Calculated properties

Within rev-vdW-DF2//r²SCAN+rVV10, the etch reaction SnO2(s) + 4 iPrOH(g) → Sn(OiPr)4(g) + 2 H2O(g) of bulk SnO2 crystal (P42/mnm) (remark: only r2SCAN+rVV10 has a lab check's verdict) is found to have an overall reaction energy per atom removed of 1.48 eV.